DFT results

Crystal & Symmetry & System & Functional & Remark & Result \\
\hline
o-MgB₁₂C₂ & - & - & DFT (r2SCAN) & - & electronic permittivity 7.39; ionic permittivity 4.27; refractive index 2.72; birefringence 0.120; reflectance below the gap 0.214; electronic polarisability 17.7 Å³ per formula unit \\
Mg₃ZnO₄ & Pmmm & free holes & r2SCAN with spin–orbit coupling & - & Seebeck coefficient at 300 K (doping 1e+18 per cm³) 640 μV/K; Seebeck coefficient at 300 K (doping 1e+19 per cm³) 442 μV/K; Seebeck coefficient at 300 K (doping 1e+20 per cm³) 250 μV/K; Seebeck coefficient at 300 K (doping 1e+21 per cm³) 96 μV/K \\
AlVO₃ & P2₁/m & at 600 kelvin & r2SCAN+U & - & lattice thermal conductivity within one 100 nm grain (a) 6.9 W/(m K); lattice thermal conductivity within one 100 nm grain (b) 11 W/(m K); lattice thermal conductivity within one 100 nm grain (c) 6.3 W/(m K) \\
Hg(NO₃)I & Pnma & electrons in the conduction band & r2SCAN with spin–orbit coupling & - & highest power factor over relaxation time (300 K) 9.3 ×10¹⁰ W/(m K² s); highest power factor over relaxation time (600 K) 19 ×10¹⁰ W/(m K² s); highest power factor over relaxation time (900 K) 25 ×10¹⁰ W/(m K² s) \\
Sr5(PO4)3F & P63/m & electrons & HSE06 with spin–orbit coupling & - & Seebeck coefficient at 300 K (doping 1e+18 per cm³) -399 μV/K; Seebeck coefficient at 300 K (doping 1e+19 per cm³) -208 μV/K; Seebeck coefficient at 300 K (doping 1e+20 per cm³) -64 μV/K \\
TiSn₉O₂₀ & C2/m & electrons in the conduction band & HSE06 with spin–orbit coupling & - & Seebeck coefficient at 300 K (doping 1e+18 per cm³) -330 μV/K; Seebeck coefficient at 300 K (doping 1e+19 per cm³) -147 μV/K; Seebeck coefficient at 300 K (doping 1e+20 per cm³) -43 μV/K \\
LaTe₂ & Pma2 & - & r2SCAN+rVV10 & - & energy of formation -1.64 eV/atom \\
Sr3MoO6 & P21/c & - & DFT (r2SCAN) & - & strongest Raman line 767 cm-1; strongest Raman line percent of area 43; strongest Raman line efficiency 330 ×10⁻⁹ per cm per sr; total Raman efficiency 780 ×10⁻⁹ per cm per sr; mean electronic permittivity 4.20 \\
BiNi2BP2O10 & P21/m & - & r2SCAN+U & - & isochoric specific heat at 298 K 0.460 J/(g K) \\
ScGaAl₂S₆ & C2/c & at 300 kelvin & DFT (r2SCAN) & - & lattice thermal conductivity 1.3 W/(m K); isotopically pure lattice thermal conductivity 1.3 W/(m K); lattice thermal conductivity in 100 nm grains 1.1 W/(m K); lattice thermal diffusivity 0.71 mm²/s; isochoric heat capacity 1.78 MJ/(m³ K); heat capacity weighted anharmonic linewidth percent of frequency 6.3 \\
Sr₂CoTiO₆ & Fm3̄m & - & r2SCAN+U and HSE06 & - & highest polar longitudinal frequency 780 cm-1 \\
Sr₂Cu₂O₅ & Pbam & - & r2SCAN with spin–orbit coupling & The undoped crystal's own electrons and holes change the coefficient by 10 μV/K or more up to 10²¹ per cm³ at 300 K, up to 10²¹ at 600 K and up to 10²¹ at 900 K, and the second set's often at heavier doping and lower temperature too. Those values, of which some even have their sign reversed, hang on the overlap, and on giving electrons and holes the same relaxation time. r2SCAN can close a real gap. HSE06 gives these bands a gap of 0.29 eV & undoped Seebeck coefficient (300 K) -17 μV/K; undoped Seebeck coefficient (600 K) -26 μV/K; undoped Seebeck coefficient (900 K) -35 μV/K \\